First-principles data

ZrNH [F-43m], (110) surface, 8.8 Å film; DFT (r2SCAN); surface energy 1.46 J/m2
TaNiGe [Pnma], (100) surface, 12.4 Å film; N12 (remark: doubtful: it includes the strain energy of another functional's geometry); surface energy 2.98 J/m2
NiRu4Y5 [P4/mmm], (101) face, 9.9 Å thin film; DFT (r2SCAN); surface energy 1.98 J/m2
NaKGe2As2 [P3m1], (11-20) face, 3.8 Å thin film; DFT (r2SCAN); surface energy 0.41 J/m2
Y2La3 [R-3m], (0001) face, 14.6 Å thin film; DFT-PBEsol; surface energy 0.80 J/m2
Al2AgMgSr [Imm2], (010) face, 6.8 Å thin film; DFT-PBEsol; surface energy 0.94 J/m2
InAl2As3 [Cc], (010) surface, 18.5 Å film; DFT (LDA) (remark: doubtful: it includes the strain energy of another functional's geometry); surface energy 0.78 J/m2
Ba2In [Pnma], (010) surface, 11.7 Å film; DFT-PBEsol; surface energy 0.46 J/m2
ZnLiNaSe2 [C2/m], (110) face, 15.2 Å thin film; optB88-vdW (remark: doubtful: it includes the strain energy of another functional's geometry); surface energy 0.57 J/m2
Co2PtCu2 [Immm], (110) surface, 4.2 Å film; DFT (r2SCAN); surface energy 1.67 J/m2
TlMg2 [P-62m], (10-10) face, 21.1 Å thin film; hybrid DFT (HSE06) (remark: doubtful: it includes the strain energy of another functional's geometry); surface energy 0.61 J/m2
Zn6AgPt5 [Cmmm], (010) face, 18.0 Å thin film; r²SCAN+SOC (remark: doubtful: it includes the strain energy of another functional's geometry); surface energy 1.70 J/m2
CsLiCdTe2 [I-4m2], (100) surface, 4.6 Å film; PET-OMat-S (machine-learned potential); surface energy 0.22 J/m2
ZrNiGe [Pnma], (100) surface, 13.0 Å film; SevenNet-l3i5 (machine-learned potential); surface energy 1.67 J/m2
Ti6CN2O3 [C2/m], (100) face, 6.4 Å thin film; r²SCAN+D3(BJ)-ATM; surface energy 1.74 J/m2
AuGeP2 [I-42d], (110) surface, 3.9 Å film; hybrid DFT (HSE06) (remark: doubtful: it includes the strain energy of another functional's geometry); surface energy 0.59 J/m2
CSi7 [C2/m], (100) face, 11.2 Å thin film; MS-B86bl (remark: doubtful: it includes the strain energy of another functional's geometry); surface energy -0.63 J/m2
V2Rh3 [Immm], (110) surface, 8.6 Å film; DFT-PBEsol; surface energy 2.44 J/m2
Ni4Au3 [I4/mmm], (100) surface, 5.5 Å film; BEEF-vdW (remark: doubtful: it includes the strain energy of another functional's geometry); surface energy 1.14 J/m2
TaPd2Zn [P4/mmm], (110) surface, 8.0 Å film; hybrid DFT (HSE06) (remark: doubtful: it includes the strain energy of another functional's geometry); surface energy 1.96 J/m2
CuNi3Ti2 [P-3m1], (11-20) face, 4.1 Å thin film; r²SCAN+rVV10; surface energy 2.18 J/m2
Zr2Hf2CN [Cmmm], (100) face, 7.5 Å thin film; r²SCAN+SOC (remark: doubtful: it includes the strain energy of another functional's geometry); surface energy 2.21 J/m2
TaRh [P2/m], (001) surface, 11.3 Å film; DFT-PBEsol; surface energy 2.51 J/m2
PtK2Sb2 [Cmcm], (100) face, 6.9 Å thin film; DFT (LDA) (remark: doubtful: it includes the strain energy of another functional's geometry); surface energy 0.20 J/m2